Calculated properties

Σ3 (112)[1-10] symmetric tilt grain boundary in bcc Mo, pulled along its normal at 0 K with the lateral lattice held, 20-site bicrystal 2.7 Å across at its narrowest with boundaries 13 Å apart, 450 eV cutoff, strain counted from the clean bicrystal's length, tension positive by PBEsol -> normal stress (at 18% strain) 39.6 GPa, normal stress (at 21% strain) 41.9 GPa, normal stress (at 22.5% strain) 42.7 GPa
Hg substituting for Al at the Σ7 (321)[-111] symmetric tilt grain boundary in fcc Al, one Hg atom per 0.30 nm² of boundary, pulled along its normal at 0 K with the lateral lattice held, 52-site bicrystal 4.9 Å across at its narrowest with boundaries 14 Å apart, strain counted from the clean bicrystal's length, tension positive by RPBE (remark: a rearranged structure's, as it has already given way in part) -> normal stress (at 21% strain) 4.2 GPa
interstitial B at the Σ9 (114)[1-10] symmetric tilt grain boundary in bcc W, one B atom per 0.21 nm² of boundary, pulled along its normal at 0 K with the lateral lattice held, 34-site bicrystal 4.5 Å across at its narrowest with boundaries 13 Å apart, strain counted from the clean bicrystal's length, tension positive by r2SCAN -> normal stress (at 18% strain) 45.1 GPa, normal stress (at 18.75% strain) 45.7 GPa
substitutional lead impurity at the Σ5 (310)[001] symmetric tilt grain boundary in face-centered cubic copper, one Pb atom per 0.20 nm² of boundary, pulled along its normal at 0 K with the lateral lattice held, 40-site bicrystal 3.6 Å across at its narrowest with boundaries 12 Å apart, strain counted from the clean bicrystal's length, tension positive by PBEsol -> normal stress (at 18% strain) 12.9 GPa, normal stress (at 18.75% strain) 11.5 GPa, normal stress (at 19.5% strain) 11.5 GPa
perfect crystal of fcc Ir, pulled normal to (111) at 0 K with the lateral lattice held and no shear, in its smallest cell, which allows no slip, tension positive by r2SCAN -> normal stress (at 18% strain) 53.6 GPa, normal stress (at 18.75% strain) 53.5 GPa, normal stress (at 19.5% strain) 53.3 GPa, normal stress (at 21% strain) 52.6 GPa, normal stress (at 24% strain) 50.2 GPa, normal stress (at 27% strain) 47.1 GPa
a perfect crystal of CsCl-type NiAl, pulled normal to (111) at 0 K with the lateral lattice held and no shear, in its smallest cell, which allows no slip, tension positive by RPBE -> normal stress (at 0% strain) 0.1 GPa, normal stress (at 3% strain) 7.9 GPa, normal stress (at 6% strain) 13.6 GPa, normal stress (at 9% strain) 17.4 GPa, normal stress (at 12% strain) 20.1 GPa, normal stress (at 15% strain) 21.9 GPa